With r2SCAN+rVV10, we obtain for the reaction Si-C + H2S → Si-SH + H-C of one molecule with one Si-C bond in a-SiOCN containing 11 at.% H (Si$_{40}$O$_{40}$N$_{18}$C$_{10}$H$_{14}$ cell) (at one 2.03 Å bond picked for a low transition state, with the attacked Si bonded to 1 O, 1 N and 2 C, and the leaving C to 4 Si at angles of 99°, 115° and 116° to the bond) (remark: not checked against measurements; the glass is a bond-switching model) an energy of the molecular precursor state relative to the gas-phase molecule plus the empty glass of -0.57 eV.